| compound | symmetry | functional | lowest zone-center optical phonon frequency (negative if imaginary) [cm-1] |
|---|---|---|---|
| LaScPd2 | P4/mmm | DFT (PBEsol) | 66.10 |
| SrMgSe2 | R-3m | PET-MAD-S 1.6 (machine-learned potential) | 119.3 |
| HfNbNiSi2 | C2/m | DFT (PBEsol) | 97.78 |
| InGa3N2Sb2 | Cm | DFT (PBEsol) | 47.30 |
| Pd3Se2 | R32 | PET-OMat-S (machine-learned potential) | 99.79 |
| Rb2HOCl | P2_1/m | SevenNet-0+D3(BJ) (machine-learned potential) | 36.67 |
| Ba2Ag2S2Se | C2/m | DFT (PBEsol) | 54.68 |
| Tl2SeI4 | I4/mmm | DFT (PBEsol) | 21.02 |
| Ru4RhAl5 | P4/mmm | DFT (PBEsol) | 85.99 |
| CoCu2 | P2/m | MEAM (force field) | 104.1 |
| SnSi4C | Imm2 | PET-MAD-S 1.6 (machine-learned potential) | 116.2 |
| NiRhF6 | P312 | r2SCAN meta-GGA | 152.1 |